With PBEsol+D3(BJ), we obtain for K6PbGeSe6 (space group Cm, No. 8) (remark: doubtful: it includes the strain energy of another functional's geometry) a formation energy referenced to the C2/m phases of K3GeSe3 and K3PbSe3 of -2.422 meV/atom.